{"compound": "In0.125Al0.625Ga0.25N/GaN on GaN(10−10)", "method": "HSE06+SOC", "CBO (GaN relative to In₀.₁₂₅Al₀.₆₂₅Ga₀.₂₅N) [eV]": -0.277, "calculated energy gap of In₀.₁₂₅Al₀.₆₂₅Ga₀.₂₅N [eV]": 3.74, "calculated energy gap of GaN [eV]": 3.22}
{"compound": "zinc-blende BeTe (110)/cubic GaN (110) heterojunction", "method": "r²SCAN+rVV10 with HSE06 band edges", "VBO (BeTe relative to GaN) [eV]": 1.72, "CBO (BeTe relative to GaN) [eV]": 1.10}
{"compound": "Zn(C3H2O2N3)(HCO2)", "space_group": "Pca21", "method": "DFT-r2SCAN", "calculated density [g/cm³]": 2.07, "energy above the convex hull of competing phases [meV per atom]": 375, "E_coh per atom [eV atom⁻¹]": 4.72}
{"compound": "P63/mmc Ti2InN(0001) on I-42d AgInSe2(103)", "method": "r²SCAN+rVV10 with HSE06 band edges", "remark": "this method failed a lab check: a barrier's change between two metals on one substrate", "electron injection barrier [eV]": -0.135, "hole injection barrier [eV]": 1.02}
{"compound": "Fm-3m LaSb(100) on R-3 BaSnF6(10-10)", "method": "r²SCAN+rVV10", "closest atomic contact across the interface [angstrom]": 2.20, "interface dipole potential [eV]": -1.23}
{"compound": "Fddd TiSi2(010) on Cmc21 Si2N2O(010)", "method": "r²SCAN+rVV10 with HSE06 band edges", "remark": "this method failed a lab check: a barrier's change between two metals on one substrate", "electron injection barrier [eV]": 3.67, "hole injection barrier [eV]": 2.98}
{"compound": "Mo (110)/polar orthorhombic hafnia-structured HfO₂ (110) stack", "method": "r²SCAN+rVV10 with HSE06 band edges", "electron injection barrier [eV]": 2.15}
{"compound": "hexagonal Ti₂InN (0001) on a cubic C (111) substrate", "method": "r²SCAN+rVV10", "closest atomic contact across the interface [angstrom]": 2.07}
{"compound": "trigonal Li₂CeP₂ (0001) on a cubic InP (111)B substrate", "method": "r²SCAN+rVV10", "W_sep [J/m2]": 1.21, "closest atomic contact across the interface [angstrom]": 2.40, "interface dipole potential [eV]": -1.95}
{"compound": "Hf₃C₂Sb", "space_group": "P6₃/mmc", "method": "DFT-r2SCAN", "shear modulus [GPa]": 91, "tensile modulus [GPa]": 233}
{"compound": "Al (111)/SrF₂ (110) stack", "method": "r²SCAN+rVV10", "interface spacing [angstrom]": 2.56}
{"compound": "tetragonal TiAl (110) on a cubic LaAlO₃ (110) substrate", "method": "r²SCAN+rVV10", "remark": "this method failed a lab check: work of separation", "W_sep [J/m2]": 1.58}
{"compound": "Fm-3m NbN(100) on P21/c NdCuS2(110)", "method": "r²SCAN+rVV10", "remark": "this method failed a lab check: work of separation", "W_sep [J/m2]": 0.902}
{"compound": "fcc Pt (100) on a cubic Bi₄Si₃O₁₂ (100) substrate", "method": "r²SCAN+rVV10", "closest atomic contact across the interface [angstrom]": 2.05, "interface dipole potential [eV]": 0.105}
{"compound": "RuO₂ (110) contact to single-layer GaSe", "method": "r²SCAN+rVV10 with HSE06 band edges", "remark": "this method failed a lab check: a barrier's change between two contacts, against spectra", "electron injection barrier [eV]": 2.06, "hole injection barrier [eV]": 0.926}
{"compound": "P63/mmc Mg(10-11) on Pnma TiB(101), fit 4", "method": "r²SCAN+rVV10", "W_sep [J/m2]": 2.61, "closest atomic contact across the interface [angstrom]": 2.39, "Φ(Mg) − Φ(TiB) [eV]": -0.187}
{"compound": "orthorhombic BaMgF₄ (010)/tetragonal CuGaSe₂ (101) heterojunction, fit 2", "method": "r²SCAN+rVV10 with HSE06 band edges", "VBO (BaMgF₄ relative to CuGaSe₂) [eV]": -4.82, "CBO (BaMgF₄ relative to CuGaSe₂) [eV]": 3.28}
{"compound": "Zr (101̄0) contact to single-layer TiS₃", "method": "r²SCAN+rVV10 with HSE06 band edges", "remark": "the sheet didn't stay whole; this method failed a lab check: a barrier's change between two contacts, against spectra", "electron injection barrier [eV]": -0.105, "hole injection barrier [eV]": 1.22}
{"compound": "monolayer MoSe₂ stacked on monolayer BiClTe", "method": "r²SCAN+rVV10", "binding energy per unit area [meV Å⁻²]": 13.8, "interlayer separation [angstrom]": 3.66, "interface dipole energy [eV]": 0.0159}
{"compound": "fcc Al (100)/tetragonal Cu₂CdSiTe₄ (001) contact", "method": "r²SCAN+rVV10 with HSE06 band edges", "remark": "this method failed a lab check: a barrier's change between two metals on one substrate", "electron injection barrier [eV]": 0.481, "hole injection barrier [eV]": 0.658}
{"compound": "orthorhombic Co₂Si (100)/cubic CeO₂ (111) contact", "method": "r²SCAN+rVV10 with HSE06 band edges", "remark": "this method failed a lab check: a barrier's change between two metals on one substrate", "electron injection barrier [eV]": 0.740, "hole injection barrier [eV]": 2.74}
{"compound": "monoclinic NbAs₂ (201̄) on a cubic CdTe (100) substrate, fit 2", "method": "r²SCAN+rVV10", "closest atomic contact across the interface [angstrom]": 2.77, "interface dipole potential [eV]": 0.349}
{"compound": "Pt₃Sn (111)/WO₃ (001) stack", "method": "r²SCAN+rVV10", "remark": "this method failed a lab check: a work of adhesion's change between two substrates", "W_sep [J/m2]": 0.570, "effective work of adhesion min(W_sep, 2γ_metal) [J/m2]": 0.566, "equilibrium wetting angle θ_eq [°]": 132}
{"compound": "cubic CaO (100) on a monoclinic MgMoO₄ (110) substrate", "method": "r²SCAN+rVV10", "W_sep [J/m2]": 0.767, "closest atomic contact across the interface [angstrom]": 2.16, "interface dipole potential [eV]": -1.14}
{"compound": "P42/mnm MgF2(110) on I41/amd HfSiO4(100)", "method": "r²SCAN+rVV10 with HSE06 band edges", "VBO (MgF₂ relative to HfSiO₄) [eV]": -1.54, "CBO (MgF₂ relative to HfSiO₄) [eV]": 0.799}
{"compound": "Mo0.5W0.5Se2 on WSSe", "method": "r²SCAN+rVV10 with HSE06 band edges", "remark": "this method failed a lab check: barrier for holes", "VBO (WSSe relative to Mo₀.₅W₀.₅Se₂) [eV]": 0.194}
{"compound": "rhombohedral GeTe (112̄0) on a cuprite Cu₂O (110) substrate", "method": "r²SCAN+rVV10", "closest atomic contact across the interface [angstrom]": 2.37}
{"compound": "chalcopyrite GaAlAs₂", "method": "an estimate of the branch point (r²SCAN+rVV10)", "branch-point energy E_BP above the valence-band edge [eV]": 0.53}
{"compound": "Y3Cu4Si4", "space_group": "Immm", "method": "DFT-r2SCAN", "calculated density [g/cm³]": 5.71, "energy above the convex hull of competing phases [meV per atom]": 13, "E_coh per atom [eV atom⁻¹]": 4.91, "DOS at the Fermi level [per eV per atom]": 0.20}
{"compound": "Im-3m Na(100) on Fm-3m RbH(100)", "method": "r²SCAN+rVV10", "closest atomic contact across the interface [angstrom]": 2.49, "interface dipole potential [eV]": 1.45}
{"compound": "fcc Cu (100)/half-Heusler VFeSb (100) contact", "method": "r²SCAN+rVV10 with HSE06 band edges", "remark": "this method failed a lab check: a barrier's change between two metals on one substrate", "electron injection barrier [eV]": 0.672, "hole injection barrier [eV]": 0.773}
{"compound": "Tl(0001) on CaCO3(10−14) (calcite structure)", "method": "r²SCAN+rVV10", "interface spacing [angstrom]": 2.83}